DFT results

Calculations on Cd2Zn4Se3S3 in P1 with r²SCAN yield a hole mass (harmonic mean over directions) of 0.353 m_e.
With GGA-PBEsol, we obtain for LiNbO2 in P63/mmc, hexagonal (+1.5% uniaxial strain parallel to [1-100]) a hole mass (harmonic mean over directions) of 0.618 m_e, an energy relative to the unstrained cell of 2.427 meV/atom and a uniaxial stress, positive in tension of 5.862 GPa.
With r²SCAN, we obtain for SnC2N4 in Pn-3m (remark: doubtful) a hole mass (harmonic mean over directions) of 1.909 m_e.
With vdW-DF, we obtain for C26H12S8 in P-1 (at 1 GPa) (remark: doubtful) a hole mass (harmonic mean over directions) of 1.004 m_e.
Calculations on ordered AgBSTe0.5Se0.5 in C2, monoclinic with SCAN+rVV10 yield a hole mass (harmonic mean over directions) of 0.524 m_e.
With r²SCAN, we obtain for Ga5AlP2As4 in Pmm2, orthorhombic a hole mass (harmonic mean over directions) of 0.183 m_e.
Calculations on Cs2SnCl5Br in I4mm, tetragonal (constrained to the Cs2GeCl5Br lattice) with r²SCAN (remark: doubtful) yield a hole mass (harmonic mean over directions) of 1.349 m_e.
With rev-vdW-DF2, we obtain for NbOBrI2 in C2/m (-0.5% biaxial strain in the (010) plane) a hole mass (harmonic mean over directions) of 1.191 m_e, an energy relative to the unstrained cell of 0.252 meV/atom and a mean in-plane stress, positive in tension of -0.195 GPa.
Calculations on RbCuAg2Se2 in C2/m, monoclinic with r²SCAN yield a hole mass (harmonic mean over directions) of 0.596 m_e.
With SG4, we obtain for Pb4O2TeSe in Amm2 a hole mass (harmonic mean over directions) of 0.407 m_e.
With r²SCAN, we obtain for ordered CsAlSe1.5S0.5 in Pm, monoclinic (remark: doubtful) a hole mass (harmonic mean over directions) of 3.031 m_e.
With GGA-PBEsol, we obtain for RbZn2Br5 in C2 (remark: doubtful) a hole mass (harmonic mean over directions) of 1.259 m_e.